First-principles data

Within r2SCAN+rVV10, the band of the O-H stretch of weakly hydrogen-bonded OH bonded to two Al (the higher in wavenumber of 2 such; 2 modes per cell) at the reacting site after the step Ru(chd)(CO)3 → Ru(chd)(CO)2* + CO (chd = 1,3-cyclohexadiene) on (0001)-oriented α-Al2O3 with a hydroxylated surface (15.3 bridging OH sites/nm²) (cell area 1.4 nm²) (remark: the product may have lower forms) is found to have a bond length averaged over the stretching bonds of 0.957 Å, a Cartesian harmonic force constant k coupling the two atoms along their bond of 50.7 eV/Å² and a d(H···C) of 2.41 Å.

The band of the Ga-N stretch of NH bonded to Ga and Si (mixed with the Si-N stretch of NH bonded to Ga and Si; one mode per cell) at the reacting site after the step N-H* + SiMe3(NMe2) → N-SiMe3* + HNMe2 on GaN(10-10), with one NH2 on each top Ga and one H on each top N (1.0 nm² cell) was studied in rev-vdW-DF2 (remark: the product may have lower forms), where its bond length averaged over the stretching bonds equals 1.906 Å.

Within r2SCAN+rVV10, the band of the symmetric W-C stretch of C bonded to Mo, O and three W (mixed with the skeletal bend at C bonded to Mo, O and three W; the higher in wavenumber of 2 such; one mode per cell) at the reacting site after the step Mo(CO)6 → Mo(CO)5* + CO* on bare W(110) (1.1 nm² cell) (remark: the product may have lower forms) is found to have a bond length averaged over the stretching bonds of 2.208 Å, a Cartesian harmonic force constant k coupling the two atoms along their bond of 6.9 eV/Å² and a contribution of the assigned motion to the band of 35 %.

Within r2SCAN+rVV10, the band of the O-H stretch of weakly hydrogen-bonded OH bonded to Si (the higher in wavenumber of 2 such; 2 modes per cell) at the reacting site before the step O-H* + Si(nPr)(OMe)3 → O-Si(OMe)3* + C3H8 on Q³ α-cristobalite SiO2(101) surface (4.9 SiOH nm⁻²) (cell area 1.6 nm²) is found to have a bond length averaged over the stretching bonds of 0.964 Å, a Cartesian harmonic force constant k coupling the two atoms along their bond of 48.9 eV/Å² and a d(H···O) of 2.55 Å.

The band of the O-H stretch of OH bonded to Hf and two Zr (one mode per cell) at the reacting site after the step O-H* + O-HfCl3* → (O)2HfCl2* + HCl (earlier: HfCl4 binds at O-H and loses Cl as HCl) on hydroxylated monoclinic ZrO2(-111), with 4.5 bridging OH per nm² (1.3 nm² cell) was studied in r2SCAN+rVV10 (remark: the product may have lower forms), where its bond length averaged over the stretching bonds equals 0.967 Å and its Cartesian harmonic force constant k coupling the two atoms along their bond equals 47.2 eV/Å².

The band of the Hf-Cl stretch of Cl bonded to Hf (2 modes per cell) at the reacting site after the step O-H* + HfCl4 → O-HfCl3* + HCl on saturated AlN(10-10) with one Al–OH bond per topmost Al and one N–H bond per topmost N (cell area 0.9 nm²) was studied in HSE06-D3(BJ) (remark: the product may have lower forms), where its bond length averaged over the stretching bonds equals 2.370 Å.

The band of the symmetric N-H stretch of NH2 bonded to Si (one mode per cell) at the reacting site before the step N-H* + N-Hf(NH2)3* → (N)2Hf(NH2)2* + NH3 (earlier: HfCl4 binds at N-H and loses Cl as HCl, then NH3 replaces the grafted group's Cl with NH2, releasing HCl (three times)) on (0001) face of beta-Si3N4 carrying 6.0 NH2 sites and 6.0 NH sites per nm² (cell area 1.5 nm²) was studied in rev-vdW-DF2, where its bond length averaged over the stretching bonds equals 1.024 Å.

Within rev-vdW-DF2, the band of the symmetric Hf-O stretch of OH bonded to two Hf (mixed with the Hf-O stretch of OH bonded to Hf; one mode per cell) at the reacting site before the step O-H* + MoO2Cl2 → O-MoO2Cl* + HCl on amorphous HfO2 with 6.7 OH per nm² (1.2 nm² cell) (remark: one small patch, and a learned potential made the glass) is found to have a bond length averaged over the stretching bonds of 2.123 Å.

Within PBEsol, the band of the O-H stretch of weakly hydrogen-bonded OH bonded to three La (one mode per cell) at the reacting site after the step O-H* + SiMe3(NMe2) → O-SiMe3* + HNMe2 on hydroxylated h-La2O3(0001) (10.0 OH nm⁻²) (cell area 1.2 nm²) (remark: one of several forms of this termination; the product may have lower forms) is found to have a bond length averaged over the stretching bonds of 0.974 Å.

Within PBEsol, the band of the S-H stretch of hydrogen-bonded SH2 bonded to Zn (the higher in wavenumber of 2 such; one mode per cell) at the reacting site after the step S-H* + SiMe3(NMe2) → S-SiMe3* + HNMe2 on zinc-blende ZnS(110), with one H2S for each top Zn, a third of them split into SH and H (1.2 nm² cell) (remark: the product may have lower forms) is found to have a bond length averaged over the stretching bonds of 1.432 Å.

The band of the antisymmetric Sn-C stretch of CH3 bonded to Sn (2 modes per cell) at the reacting site before the step O-SnMe3* + H2O → O-SnMe2(OH)* + CH4 (earlier: SnMe4 binds at O-H and loses Me as CH4) on amorphous InGaZnO4 with 6.9 OH per nm² (1.2 nm² cell) was studied in r2SCAN+rVV10 (remark: one small patch, and a learned potential made the glass), where its bond length averaged over the stretching bonds equals 2.143 Å and its Cartesian harmonic force constant k coupling the two atoms along their bond equals 10.8 eV/Å².

Within rev-vdW-DF2, the band of the W-Cl stretch of Cl bonded to W (one mode per cell) at the reacting site after the step WCl4* → WCl3* + Cl* (earlier: WCl5 dissociates at its bond to Cl) on Ru(0001) (clean) (cell area 1.0 nm²) (remark: the product may have lower forms) is found to have a bond length averaged over the stretching bonds of 2.323 Å.

The band of the symmetric Mo-C stretch of CH2 bonded to C and two Mo (mixed with the skeletal bend at CH2 bonded to C and three Mo; one mode per cell) at the reacting site after the step Et* → CH2=CH2* + H* (earlier: Et is adsorbed alone) on Mo(110) (clean) (cell area 1.1 nm²) was studied in r2SCAN+rVV10 (remark: the product may have lower forms), where its bond length averaged over the stretching bonds equals 2.210 Å, its Cartesian harmonic force constant k coupling the two atoms along their bond equals 6.8 eV/Å² and its contribution of the assigned motion to the band equals 56 %.

The band of the C-H stretch of CH bonded to two C and Ir (the higher in wavenumber of 2 such; 4 modes per cell) at the reacting site before the step C5H5* + H* → CpH (earlier: CpH dissociates at a bond to H) on bare Ir(111) (1.0 nm² cell) was studied in r2SCAN+rVV10, where its bond length averaged over the stretching bonds equals 1.084 Å and its Cartesian harmonic force constant k coupling the two atoms along their bond equals 33.0 eV/Å².

Within r2SCAN+rVV10, the band of the C-C stretch of CH bonded to two C and Hf (mixed with the bend of CH bonded to two C and Hf; C-C stretch of CH3 bonded to C; the highest in wavenumber of 3 such; 2 modes per cell) at the reacting site after the step Si-H* + Hf(MeCp)2Me(OMe) → Si-Hf(MeCp)2(OMe)* + CH4 on Si(100)-(2×1):H with one H bonded to each Si of every dimer (cell area 1.2 nm²) (remark: the product may have lower forms) is found to have a bond length averaged over the stretching bonds of 1.413 Å, a Cartesian harmonic force constant k coupling the two atoms along their bond of 29.0 eV/Å² and a contribution of the assigned motion to the band of 44 %.

Within r2SCAN+rVV10, the band of the Ru-C stretch of C bonded to O and Ru (mixed with the skeletal bend at C bonded to three C and Ru; skeletal bend at Ru bonded to three Al and six C; one mode per cell) at the reacting site after the step Ru(dmbd)(CO)3 → Ru(dmbd)(CO)2* + CO* (dmbd = 2,3-dimethylbutadiene) on Al(111) (clean) (cell area 1.1 nm²) (remark: the product may have lower forms) is found to have a bond length averaged over the stretching bonds of 1.890 Å, a Cartesian harmonic force constant k coupling the two atoms along their bond of 10.3 eV/Å² and a contribution of the assigned motion to the band of 25 %.